* tetragonal Mg₃V₉O₁₆ (P4̄m2): r2SCAN bulk modulus K 183 GPa
* hexagonal Zr₅Al₄ (P6₃/mcm): PBEsol magnetic moment per atom 0.0 μB per atom
* (112) tetragonal CuBeTe₂ surface (I4̄2d): r2SCAN energy of hydrogen adsorption with the regularized-restored SCAN (r²SCAN) functional -0.13 eV
* monoclinic lead pyroarsenate (C2): r2SCAN heat of formation -1.4 eV/atom
* trigonal LiCa₇V₄O₁₂ (P3m1): HSE06 (remark: without LO-TO splitting) ω_max(Γ) 545 cm^-1
* monoclinic Pb₂WO₅ (C2/m): r2SCAN, of the electrons alone, at long wavelengths optical birefringence 0.111, refr. index 2.049
* LiZn8GaSe2S8 (P21): r2SCAN magnetic moment per atom 0.0 μB per atom
* ThTe2 (Pnma): r2SCAN mean atomic volume 32 A^3/atom
* orthorhombic cadmium telluride (Pnnm): r2SCAN+rVV10 bulk modulus K 30 GPa; vs measured: CdTe (F-43m): bulk modulus = 42.9 GPa
* tetragonal RbZnSb (P4/nmm): r2SCAN+rVV10 calculated energy band gap 0.0 eV
* Zr2W3Os (R-3m), (02-21) surface: r2SCAN surface energy per unit area 3.0 J/m^2
* monoclinic Y₃SbTe₆ (C2/m): HSE06 calculated minimum vertical gap between the valence and conduction bands 2.00 eV, calculated band gap with SOC 1.47 eV
* CaAg8Cd2MnGe4Te8Se8 (C2): r2SCAN+rVV10 D_calc 5.65 g/cm³, decomposition energy ΔE_d (compound minus competing phases) 73 meV/atom, atomization energy per atom 3.17 eV/atom
* cubic Zr₃Ru₄Bi (Im3̄m): r2SCAN+rVV10 (remark: the magnetic order is undecided) magnetic moment per atom 0.0 μB per atom
* (0001) rhombohedral TbZr₂Co₉ surface (R3̄m): RPBE hydrogen adsorption energy calculated with the RPBE functional -0.74 eV, nitrogen adsorption energy calculated with the RPBE functional -1.08 eV, RPBE adsorption energy of H relative to that of N 0.34 eV
* rhombohedral Sc₃InO₆ (R3̄): HSE06 calculated energy band gap 5.7 eV
* rhombohedral Ca₆Ni₁₆Si₇ (R3m): r2SCAN bulk modulus K 124 GPa
* trigonal Ca₅V₄O₁₅ (P321): HSE06 calculated energy band gap 3.0 eV
* monoclinic MgZnGaS₃Cl (Pc): HSE06 heat of formation -1.2 eV/atom
* monoclinic Sc₂Zr₃GeS₁₀ (C2/m): r2SCAN bulk modulus K 42 GPa
* (001) tetragonal W₅Si₆ surface (I4/mmm): r2SCAN surface energy per unit area 2.4 J/m^2
* (101̄) monoclinic Na₂FeAlO₄ surface (Pc): r2SCAN+U surface energy per unit area 1.3 J/m^2
* monoclinic Na₂B₅C₂N₃ (C2): HSE06 calculated minimum vertical gap between the valence and conduction bands 2.51 eV
* monoclinic Tl₂Sn₂S₅ (C2/c): r2SCAN+rVV10 D_calc 5.72 g/cm³, decomposition energy ΔE_d (compound minus competing phases) 9 meV/atom, atomization energy per atom 3.49 eV/atom; vs measured: density = 5.73 g/cm³ (monoclinic, calculated from lattice parameters, X-ray)
* (311̄) monoclinic La₂Th₃O surface (C2/m): r2SCAN electron work function 3.4 eV
* orthorhombic Ti₂CuZnSi₂ (Pmn2₁): r2SCAN mean atomic volume 14 A^3/atom
* monoclinic lanthanum yttrium oxide (C2/m): PBEsol D_calc 6.31 g/cm³, decomposition energy ΔE_d (compound minus competing phases) 43 meV/atom
* (112) tetragonal HfAl₂Ge surface (I4/mmm): r2SCAN electron work function 4.3 eV
* orthorhombic Pb₂HfO₆ (Pbcn), v_O⁰ center, O-rich: r2SCAN E_f 1.8 eV
* hexagonal MnNb₃O₆ (P6₃22): r2SCAN maximum atomic magnetic moment μ_max 4.22 μB, spontaneous magnetization 0.45 T, abs(P(E_F)) 45 %, energy of the lowest non-ferromagnetic order relative to the ferromagnetic state 4 meV per magnetic atom
* CaZr2WO8 (I-42m): r2SCAN D_calc 6.14 g/cm³, atomization energy per atom 6.90 eV/atom
* orthorhombic CaMnAlO₄ (Pnma): r2SCAN+U rigidity modulus 94 GPa, E 239 GPa